Simulation summary

BF* → B* + F* on Ru(0001) by r2SCAN+rVV10//rev-vdW-DF2 (remark: not checked against measurements) → reaction energy for separately adsorbed reactants and products 1.19 eV